formula; space group; method; remark; average electron effective mass [m_e]
orthorhombic GaAl₃AsP₂Sb; #38; DFT (PBEsol); doubtful: the gap is so narrow that the bands may be inverted; 0.10
monoclinic Mg₇S₂Se₂Te₃; #12; r2SCAN meta-GGA; doubtful; 0.28
tetragonal CsNaLi₂Te₂; #99; TASK; -; 0.38
K4SnGeSe2Te2; Pm; HISS; -; 0.35
tetragonal AgAuAl₂Se₄; #82; HISS+SOC; -; 0.16
orthorhombic MgCu₂SiS₂Se₂; #42; SOGGA11; -; 0.20
cubic LiK₂AlCl₆; #225; LDA (VWN); -; 0.52
Ga5AlP4Sb2; Pmm2; DFT-LDA; doubtful: the gap is so narrow that the bands may be inverted; 0.08
triclinic Ge₄RuP₄; #1; DFT-LDA; doubtful; 0.25
orthorhombic Li₃ClI₂; #44; r²SCAN+D3(BJ); -; 0.41
HfVSi2O7; C2; HISS; -; 0.72
rhombohedral Sn₃NO₄F₃; #146; r2SCAN meta-GGA; -; 1.90
trigonal BaInP; #156; r2SCAN meta-GGA; doubtful: two programs disagree under PBEsol; 0.85
monoclinic AgAlSeTe; #9; r²SCAN+SOC; -; 0.15
monoclinic ScInZn₂Rh₂O₈; #12; DFT (PBEsol); -; 0.53
trigonal K₃Ta₂NbO₉; #164; DFT (PBEsol); -; 0.39